First-principles data

r2SCAN+D3(BJ)-ATM gives the (100) surface of InGa3Al2P6 in C2 (5.9 Å film) an ionization energy of 5.77 eV.